Computed values

α-ZnMoO4, Ag interstitial / r²SCAN, against HSE06's band edges / donor transition level below the conduction band minimum: 0.78 eV / acceptor ionization energy: 4.79 eV / min(ET − EV, EC − ET) for the deepest defect level: 0.92 eV
BaPdAuBi2 in P21/m / r²SCAN+rVV10 / average energy of a set of vacancies: 0.78 eV
C15 Laves phase CeIr2, (110)-oriented surface / r2SCAN meta-GGA / work function Φ: 3.99 eV
FeAsTe in P21/c, Co atom occupying a Fe lattice site / the study of a defect (r²SCAN, against HSE06's band edges) / defect formation energy (DFE) with EF at the center of the band gap, under defect-favoring growth conditions: 0.18 eV
AgNiPd2O6 in C2/m / r2SCAN meta-GGA / bulk modulus B: 80 GPa
WSe11F72 in P-3 / HSE06 hybrid DFT / calculated electronic band gap Eg with SOC included: 6.51 eV
Sr3GaO in Pm-3m / r2SCAN meta-GGA / largest atomic magnetic moment: 0.29 μB / magnetization: 0.00 T / magnitude of the spin polarization at the Fermi level: 0.00 % / ferromagnetic stabilization energy relative to the lowest competing magnetic order: -10 meV per magnetic atom
Na7Sr8CaMn8H48 in F222, (1-10)-oriented surface / r2SCAN meta-GGA / E_surf: 0.39 J m-2